DFT results

With r2SCAN, we obtain for Hf3NbC2Si2 in P3m1 (+4.5% uniaxial strain along [1-100]) a density of states within about 0.2 eV of the Fermi level of 0.392 states/eV per atom, an energy relative to the unstrained cell of 16.14 meV/atom and a uniaxial stress, positive in tension of 7.951 GPa.
Calculations on Co$_{3}$Fe$_{3}$Cu$_{2}$ in Cmmm with PBEsol yield a density of states within about 0.2 eV of the Fermi level of 0.749 states/eV per atom, a spin polarisation near the Fermi level of -41.54 % and a largest spin moment on one atom of 2.592 μB.
With HISS, we obtain for Cr$_{2}$OSeBr$_{2}$ in Pmmn (at 1 GPa) a calculated band gap of 1.60 eV.
Calculations on PdNi2InSb in P3m1 (+3% biaxial strain in the (0001) plane) with HISS+SOC yield a calculated band gap of 0.00 eV.
Calculations on Fr$_{3}$CsBrCl$_{3}$ in Amm2 with HSE06+BSE yield a median energy of the optical transitions of 8.399 eV.
With r2SCAN, we obtain for NaAlSe$_{2}$ in I$\bar{4}$2d (uniaxial [110] strain of +1.6%) a mean electron mass of 0.24 m_e.
With PBEsol+SOC, we obtain for Cs$_{2}$TeBr$_{6}$ in Fm$\bar{3}$m (using the Cs$_{2}$TeI$_{6}$ cell parameters) a calculated band gap of 2.32 eV.
Calculations on filled beta-cristobalite-type CsTaN2 in Fd-3m with optB88-vdW yield a Poisson's ratio (Hill average) of 0.361, a longitudinal speed of sound in a polycrystal of 4.920 km/s, a transverse speed of sound in a polycrystal of 2.292 km/s and an elastic Debye temperature of 273.6 K.
With LDA+U, we obtain for BaSnV$_{2}$O$_{8}$ in P$\bar{3}$m1 a calculated band gap of 3.35 eV.
Calculations on inverse perovskite Sr$_{3}$GeO in Pnma (uniaxial ε_[010] = +2.4%, ε$_{⊥}$ = 0) with GW (G0W0 from r2SCAN) (remark: doubtful: the k-mesh, or the interpolation on it, may be too coarse) yield a calculated smallest direct gap of 0.846 eV.
With EAM (force field), we obtain for ordered W$_{1.5}$Mo$_{0.5}$CuAl$_{5}$ in P4/mmm a bulk modulus of 112 GPa.
With PET-OMAD-S (machine-learned potential), we obtain for La$_{4}$PtSe$_{3}$ in Cmmm a shear modulus (Hill average) of 11.22 GPa, a Young's modulus (Hill average) of 31.96 GPa, a Poisson's ratio (Hill average) of 0.424, a longitudinal speed of sound in a polycrystal of 3.372 km/s, a transverse speed of sound in a polycrystal of 1.225 km/s and an elastic Debye temperature of 137.4 K.
With HSE06, we obtain for ilmenite-type ZnSiO3 in R-3 (-1% biaxial strain in the (10-10) plane) a lattice constant c of 13.69 Å, a density of 5.289 g/cm³, a mean distance to the nearest neighbour of 1.804 Å, a shortest distance from Zn to its first shell of neighbours of 1.966 Å, a longest distance from Zn to its first shell of neighbours of 1.979 Å and a strain normal to the (10-10) plane of 0.659 %. As measured, unstrained ZnSiO3 (ilmenite, R-3) has a = 4.746, c = 13.757 Å and a density of 5.253 g/cm³ (X-ray density, powder X-ray diffraction).
With MS-PBEl, we obtain for TlSe-type InGaTe2 in I4/mcm a volume of 30.7 Å³/atom.
Calculations on GeSi$_{5}$ in C222 ((001) in-plane biaxial strain of +1.5%) with rSCAN yield a mean electron mass of 0.27 m_e.
Calculations on Ti$_{2}$IrCo in R$\bar{3}$m with MACE-MPA-0 (machine-learned potential) yield a volume of 14.4 Å³/atom.
With CHGNet 0.3.0 (machine-learned potential), we obtain for Ba3ScCa2O9 in P-3m1 a lowest optical phonon at the zone centre (negative if imaginary) of -105.8 cm⁻¹.
With PBEsol, we obtain for Cs$_{3}$TaO$_{4}$ in I$\bar{4}$2m a mean electron mass of 0.47 m_e.
Calculations on SiH3F in P21/c with HSE06+D3 (remark: doubtful) yield a hole mass (harmonic mean over directions) of 2.756 m_e.
Calculations on ordered SnCd$_{3}$Se$_{3}$Te$_{0.5}$S$_{0.5}$ in Imm2 (using the Sn$_{2}$Ge$_{6}$Se$_{6}$TeS cell parameters) with PBEsol yield a density of states within about 0.4 eV of the Fermi level of 0.153 states/eV per atom.
With mBEEF, we obtain for TiCo$_{4}$Pt in F$\bar{4}$3m (remark: doubtful) a volume of 12.2 Å³/atom.
Calculations on InGaAlSb$_{3}$ in I4mm with PBEsol yield a volume of 26.6 Å³/atom.
With r2SCAN+rVV10, we obtain for MgGeO$_{2}$ in Cm a calculated band gap of 3.33 eV.
Calculations on Au$_{3}$Bi in Pmmn with HISS yield a calculated band gap of 0.00 eV.